First-principles data

wurtzite-structure AlN containing 25 at.% magnesium and 25 at.% titanium relative to total cations, 0 GPa, one Al$_{24}$Mg$_{12}$Ti$_{12}$N$_{48}$ quasirandom supercell, spatially uniform +P to −P switching through P6_3/mmc by DFT-LDA (remark: not checked against measurements) => energy of the polarization-reversed state with respect to the starting state, for a fixed dopant arrangement 7.3 meV per formula unit, half of the polarisation reversal 2P_s along the c-axis 113.9 μC cm⁻²
alpha-quartz SiO$_{2}$ (space group P3$_{2}$21), aluminum-vacancy pair (Al$_\text{Si}$–Va$_\text{O}$), charge 0, spin 1/2, about C1 symmetry, nucleus: O with 2 Si at 1.61 to 1.63 Å, 1.61 Å from the atom with the most spin by HSE06 hybrid DFT (remark: this charge is never the stable one) => oxygen-17 hyperfine interaction tensor eigenvalue closest to zero -59.2 MHz, intermediate-magnitude principal value of the ¹⁷O hyperfine tensor -59.9 MHz, oxygen-17 hyperfine interaction tensor eigenvalue farthest from zero -77.4 MHz, A$_{iso}$^core(¹⁷O) 3.32 MHz